PBE0 predicts that rhombohedral NiHgF$_6$ in R$\bar{3}$ has a theoretical lowest direct bandgap of 3.902 eV.

HSE predicts that PdAl2 in Fm-3m (-1.5% biaxial strain in the (110) plane) has a density of states within about 0.2 eV of the Fermi energy of 0.325 states/eV per atom, an average Fermi velocity of 12.41 10⁵ m/s, a strain energy of 4.948 meV per atom and an average in-plane stress (σ$_{xx}$ + σ$_{yy}$)/2 (tensile > 0) of -2.995 GPa.

rigid-ion Morse (force field) gives tetragonal BaCoO$_2$ in P4/nmm (remark: not the ground state; without LO-TO splitting) a highest phonon wavenumber at q = 0 (without LO–TO splitting) of 598 cm-1.

r2SCAN+rVV10 gives tetragonal Sr$_3$TiSnO$_7$ in I4mm an electron band mass of 0.69 m₀.